Calculated properties

Task: estimate the r²SCAN-D4/SMD//B3LYP-D4 with no outer waters result for the aqueous conversion of [Zr(C6H5O7)(OH)2(H2O)2]⁻ (capped octahedral, singlet, ligand bound by 1 alcohol O and 2 carboxyl O, protonated at carboxyl O) to [Zr(C6H6O7)(OH)3]⁻ (octahedral, singlet, ligand bound by 1 alcohol OH and 2 carboxyl O, protonated at carboxyl O and coordinated alcohol O) (balanced by liquid water; ligand, in any protonation state: citrate) (remark: not checked against measurements).
Answer: Gibbs energy change under standard-state conditions at 25 °C -0.9 kJ/mol

Q: What does r2SCAN give for an O atom (bonded to 1 In and 3 Ga; 2.77 Å from the defect) at interstitial H (charge -1; as H on metal; nearest metals Ga at 1.6 Å, In at 2.1 Å, Ga at 2.8 Å, Ga at 2.8 Å and Ga at 2.8 Å) in amorphous In-Ga oxide (In:Ga = 1:2) (remark: such values missed their lab check; a learned potential made the glass; usually not the lowest form at this charge)?
A: The ¹⁷O quadrupole coupling constant (C_Q) is -2.03 MHz and the quadrupolar asymmetry parameter η_Q is 0.67.

Q: What does ωB97X-D3(BJ) give for the proton-transfer transition state of the gas-phase ligand exchange WCl5 + CH3C(O)OH → W(CH3C(O)O)Cl4 + HCl (on the doublet potential energy surface)?
A: The H-Cl distance (forming bond) is 1.29 angstrom and the Mayer bond order (MBO) of the H–Cl bond being formed is 0.94.

Q: What does HISS give for the calcium-phosphorus pair (Ca_Ga–P_N) in GaN (N↑ − N↓ equivalent to 0 μB at q = +3 and 1 μB at q = +2, higher-lying local minimum at q = +3) (remark: it has rearranged away from the named sites; one charge is never the lowest (negative U); the same atoms are lower as another defect; such barriers missed their lab check, and real ones can be far lower)?
A: The classical hole capture barrier at charge +2 from the configuration coordinate diagram is 0.04 eV and the Marcus hole-capture barrier, q = +2 is 0.04 eV.

Task: estimate the r²SCAN+rVV10 on rescaled r²SCAN geometries result for argon trapped by the ruthenium vacancy in tetragonal RuO2 (space group P42/mnm) (Ar adjacent to 6 O) (remark: not checked against measurements; run without spin, though r2SCAN would give the crystal moments; the small cell strains the interstitial, raising its energy).
Answer: binding energy of interstitial argon to the vacancy excluding ZPE (positive for attraction) 5.17 eV and zero-point-corrected vacancy binding energy E_bind of interstitial Ar (ZPE from r2SCAN, positive when binding is favorable) 5.17 eV

Q: What does LAK ΔSCF on r²SCAN geometries give for an O atom (of a hydroxyl; neighbours Zn at 2.10 Å (which has 5 O), In at 2.16 Å (6 O), In at 2.23 Å (5 O); H at 0.977 Å; 0.98 Å from the defect) at interstitial H (charge +1; as a hydroxyl; nearest metals Zn at 2.4 Å, Zn at 2.5 Å, Zn at 2.5 Å, In at 2.6 Å and In at 2.7 Å) in amorphous 5:1:3 indium-gallium-zinc oxide (remark: a learned potential made the glass; the structure isn't a minimum in HSE06; includes a lasting rearrangement of the glass; without the cell's charged background, about 0.2 eV higher per unit of positive charge)?
A: The oxygen 1s core-level binding energy minus its mean value in the film without defects is 1.79 eV.

Q: What does harmonic transition-state theory on r²SCAN+rVV10//rev-vdW-DF2 give for the reaction Cu(hfac)(cod)* → Cu(cyclo[CCH2CH2CHCHCH2CH2CH])(hfac)* + H* on Al-terminated θ-CuAl2(001) (cod: 1,5-cyclooctadiene, hfac: hexafluoroacetylacetonate) (remark: the same calculation in rev-vdW-DF2 missed its lab check on barriers; a lower path, on which other bonds change too, may exist; it probably has a faster way to split)?
A: The log10 of the probability of reaction per surface impingement from the gas at 300 °C is 0.0.

Q: What does DD-RSH-CAM give for substitutional erbium on the molybdenum site in 2H-MoS2 (remark: this method missed its lab check; 4f levels left out)?
A: The (-1/-2) thermodynamic transition level below the conduction band edge is 0.52 eV.

Q: What does CCSD(T)//ωB97X-D3(BJ) give for the gas-phase dissociative ionization e⁻ + ZrCl2(NEtMe) → ZrCl(NEtMe)⁺ (rearranged) + Cl + 2 e⁻ (remark: not checked against measurements)?
A: The 0 K thermochemical threshold energy is 11.25 eV.

Task: estimate the r²SCAN-D4/SMD//B3LYP-D4 result for the oxidative reaction between the ClO⁻ ion and the Si–H bond of Si(SiH3)2F–H (a molecular model of silicon) in aqueous medium (stepwise oxidation mechanism, 3 additional explicit waters, etchant concentration 1 mol/L) (remark: this method missed its lab check; only the oxidant's O transfer was searched, and its Cl transfer may be much faster).
Answer: activation free energy at 25 °C (largest rise from the reactants or any earlier minimum) 36.6 kJ/mol and base-10 logarithm of the per-bond Eyring rate in s⁻¹ at 25 °C and an etchant concentration of 1 mol L⁻¹ 6.4

Task: estimate the PBEsol ΔSCF on r²SCAN+rVV10 geometries result for an O atom (bonded to H and C, and to Ti of the surface; donating an H bond to F) of intact adsorbed MeOH on fluorinated anatase TiO2 (101), terminal F density 5.2 nm⁻², bridging F density 5.2 nm⁻² (adsorption density 0.86 nm⁻²) (remark: not checked against measurements).
Answer: ΔBE(O 1s) vs. O bonded to H and C in MeOH(g) 0.63 eV

Task: estimate the r²SCAN ΔSCF on HSE06 geometries result for a Si atom (bonded to 1 H at 1.47 Å, 2 O at 1.62 to 1.76 Å and 1 Si at 2.31 Å; bonded to the added H; 0.2 Å into the Si0.75Ge0.25 from the interface) at interstitial H (charge +1; 0.4 Å into the amorphous SiO2 from the interface) in a stack of SiO2 on the (001) surface of Si0.75Ge0.25 constrained in plane to the silicon lattice (remark: atoms' shifts narrowly missed their lab check; one small model of the interface; the alloy is an ordered stand-in; includes a wider rearrangement of the stack; the frozen core made Si's shifts 12% too large in test molecules).
Answer: Si 2p core-level shift relative to the mean binding energy inside defect-free Si0.75Ge0.25 2.82 eV

Task: estimate the HISS result for an N vacancy with added S near the interface of Al2O3 on GaN(0001) (1.5 Å into the GaN from interface 1, the Ga face, (0001), of GaN against Al2O3) (remark: one site in one model; one charge is only metastable; its depth differs with its charge; the same calculation in HSE06 missed its lab check).
Answer: E(+1/-1) − E_V, with E_V of GaN 4.67 eV

Q: What does r2SCAN give for platinum hopping between interstitial positions in rutile GeO2 (path: the lowest for long-range travel along one line, charge +2) (remark: a rival form or path lies close; it may have changed its form; not checked against measurements)?
A: The migration energy at -2% biaxial strain in the (001) plane is 2.005 eV.

Task: estimate the LC-ωPBE-D3(BJ)/SMD//B3LYP-D4 result for the aqueous cleavage of the Ge-O bond of GeH(GeH3)2-OH (a cluster model of germanium) by F⁻ (associative pathway, 3 additional explicit waters, etchant concentration 1 mol/L) (remark: this method missed its lab check).
Answer: free energy of the adduct intermediate relative to the isolated reactants at 25 °C 54.0 kJ/mol, G_rel of the second TS (Ge–O bond rupture with 2 H transfers, 25 °C, isolated reactants = 0) 90.4 kJ/mol and ΔG_PC relative to isolated reactants (T = 25 °C) 82.2 kJ/mol

Q: What does r2SCAN give for substitutional bismuth on the silicon site in cubic Mo3Si (space group Pm-3n)?
A: The Bader charge on Bi is -0.49 e, the Bi magnetic moment is 0 μ_B, the defect relaxation volume is 11.0 Å³ and the closest Bi-Mo contact is 2.83 angstrom.

Q: What does r²SCAN+rVV10 give for initially bare tetragonal SrTiO3(001), TiO2-ended, after replacing 9.9 O per nm² by 2 F each (1.21 nm² cell) (remark: a rebuilt layer, which a real surface needn't reach; the slab may be too thin)?
A: The initial-state mean Bader charge of the surface strontium atoms that go on to bond 4 added F is 1.62 e, the mean Bader charge of surface Sr bonded to 4 added F, after modification is 1.73 e, the initial mean bond distance to back-bonded O neighbors, intact bonds, for surface Sr that takes up 4 added F is 2.714 angstrom and the mean interatomic distance along intact Sr–O back bonds in the modified surface, for surface Sr binding 4 added F is 2.896 angstrom.

Task: estimate the HSE06 result for a Ga vacancy near the interface of HfO2 on GaN(0001) (6.1 Å into the GaN from interface 1, the Ga face, (0001), of GaN against HfO2, at a site bonded to 4 N) (remark: one site in one model; the defect moves or rebonds away from this site; this method missed its lab check).
Answer: isotropic hyperfine coupling constant A_iso of the 14N nucleus with the most spin density, charge state +4 33.8 MHz

Task: estimate the r²SCAN+rVV10 result for single-layer SnS-type SiGeSe2 with upper Si/Se and lower Ge/Se atoms (polar initial guess, then relaxed) (remark: not checked against measurements; another form is lower than the polar one).
Answer: armchair lattice constant 4.766 angstrom, zigzag lattice constant 3.638 angstrom, thickness between the outermost atomic planes 2.58 angstrom, polar shift of the metal sublattice along the armchair direction 0.682 angstrom and electrostatic potential jump across the slab, top minus bottom vacuum -0.505 V

Task: estimate the HSE06 result for substitutional mercury on the silicon site in beta-Si3N4 (charge -3, spin 1/2, about Cs symmetry, nucleus: N with 2 Si at 1.65 Å and 1 Hg at 2.21 Å, 2.21 Å from the atom with the most spin) (remark: this charge is never the stable one).
Answer: ¹⁴N Fermi contact hyperfine constant 20.2 MHz, nitrogen-14 anisotropic hyperfine parameter (A∥ − a)/2 7.78 MHz, e²Qq/h (¹⁴N) -1.42 MHz, electric field gradient asymmetry parameter 0.03, integrated spin magnetization in the atom's Voronoi volume 0.143 electrons and spin-up minus spin-down s occupation in the atom's PAW sphere 0.009 electrons

Q: What does r2SCAN give for an O atom (bonded to 3 Ga at 1.84 to 1.95 Å) in amorphous 1:4:1 indium-gallium-zinc oxide (pristine, quenched model 5) (remark: such values missed their lab check; a learned potential made the glass)?
A: The ¹⁷O quadrupole coupling constant (C_Q) is 5.84 MHz and the quadrupolar asymmetry parameter η_Q is 0.40.

Task: estimate the r²SCAN ΔSCF on r²SCAN+rVV10 geometries result for a C atom (bonded to H and 2 C) of intact adsorbed HfCp2Me2 on pristine ruthenium (0001) substrate (adsorption density 0.99 nm⁻²) (remark: not checked against measurements; partly dissociated, with a bond stretched by over 18%).
Answer: core-level C 1s binding-energy shift (relative to C bonded to H, 2 C and Hf in gaseous HfCp2Me2, after adding the adsorbate-free surface's work function) -0.90 eV, initial-state part of the C 1s shift (relative to C bonded to H, 2 C and Hf in gaseous HfCp2Me2, after adding the adsorbate-free surface's work function) 1.88 eV and final-state (screening) part of the C 1s shift (relative to C bonded to H, 2 C and Hf in gaseous HfCp2Me2, after adding the adsorbate-free surface's work function) -2.78 eV

Q: What does LAK on r²SCAN geometries give for GaSb (F-43m) with Te on 3.12% of the Sb sites (5.5×10²⁰ cm⁻³) (periodic array of neutral dopants, at the undoped r2SCAN+rVV10 lattice, no spin-orbit coupling) (remark: not checked against measurements)?
A: The Fermi level position above the conduction band edge of the undoped host in the rigid-band approximation (RBA) at the same electron count is 0.464 eV and the DOS(E_F) of the pristine host under equivalent rigid-band electron doping is 3.2e+21 per eV per cm³.

Q: What does r2SCAN give for substitutional cobalt on the gallium site in monoclinic Ga2O3 (6-fold O-coordinated Ga site, mean distance 2.00 Å, total magnetic moment 0 μB for q = 0 and 1 μB for q = -1, metastable configuration for q = -1) (remark: the spin is unsure; a lower electronic state was found; from an extrapolated curve; such values missed their lab check)?
A: The Franck–Condon relaxation energy in charge state -1 after a vertical transition from charge state 0 is 1.08 eV and the Huang–Rhys factor in charge state -1, starting from the geometry of charge state 0 is 21.

Q: What does HSE06 ΔSCF give for an In atom (bonded to 5 O at 2.05 to 2.34 Å and 1 F at 2.32 Å; bonded to the added F; 3.3 Å into the amorphous In3GaZn2O8 from the interface) at an O vacancy with added F (charge +1; 2.8 Å into the amorphous In3GaZn2O8 from the interface) in a stack of non-crystalline HfO2 layer over a non-crystalline In3GaZn2O8 underlayer (remark: atoms' shifts narrowly missed their lab check; one small model of the interface)?
A: The In 3d BE shift vs. the same atom without the defect is 0.42 eV.

Task: estimate the HSE06 on r²SCAN geometries result for an O atom (bonded to 3 In at 2.08 to 2.16 Å) in amorphous 2:1:1 indium-gallium-zinc oxide (pristine, quenched model 8) (remark: such values missed their lab check; a learned potential made the glass).
Answer: ¹⁷O quadrupole coupling constant (C_Q) -3.18 MHz

Task: estimate the r2SCAN result for silicon hopping between interstitial positions in cubic NbC (space group Fm-3m) (remark: not checked against measurements).
Answer: migration barrier in all three dimensions 3.04 eV and solution energy at the highest saddle point, relative to bulk Si 9.08 eV

Q: What does PBE0-D3(BJ)//ωB97X-D3(BJ) give for the product complex of the gas-phase protolysis InCp + HBr → InBr + CpH (singlet state) (remark: not checked against measurements)?
A: The enthalpy relative to the separated reactants at 298 K is -78.9 kJ/mol.

Task: estimate the LAK on r²SCAN geometries result for a Zn atom (bonded to 4 O; 3.68 Å from the defect) at interstitial H (charge -1; as a hydroxyl; nearest metals Zn at 2.3 Å, Zn at 2.3 Å, Zn at 2.5 Å, Zn at 2.5 Å and In at 2.6 Å) in amorphous In-Zn-O with In:Zn = 1:5 (remark: such values missed their lab check; a learned potential made the glass; it may ionize in a larger cell; metals trap two of the electrons, and in HSE06 such forms are almost never as stable as charge +1).
Answer: ⁶⁷Zn quadrupole coupling C_Q (eQV_zz/h) 19.0 MHz

Task: estimate the DD-PBE0 on HSE06 geometries result for substitutional manganese on the lanthanum site in hexagonal La2O3 (charge -1, spin 5/2, about C3v symmetry, nucleus: O with 1 Mn at 2.15 Å and 3 La at 2.33 Å, 2.15 Å from the atom with the most spin).
Answer: ¹⁷O isotropic hyperfine coupling constant -7.42 MHz, anisotropic ¹⁷O hyperfine coupling constant b (A∥ = a + 2b) -1.17 MHz, ¹⁷O quadrupolar coupling constant C_Q -1.75 MHz and integrated spin magnetization in the atom's Voronoi volume 0.074 electrons

Task: estimate the HSE06 result for the hafnium-hydrogen pair (Hf_Al–H_i) in AlN (charge -1, spin 1/2, about C1 symmetry, nucleus: N with 4 Al at 1.86 to 1.91 Å, 3.62 Å from the atom with the most spin).
Answer: l = 1 component of the spin population in the atom's PAW sphere 0.021 electrons

Task: estimate the ωB97M-V//r²SCAN+rVV10 result for the reaction Al* + 3 F* + CO(g) → Al vacancy + AlF3(CO)(g) at a top Al atom (originally bonded to 5 F) on amorphous AlF3 (1.39 nm² cell) (remark: not checked against measurements; one site of one small amorphous model).
Answer: ΔE_overall per atom removed 3.58 eV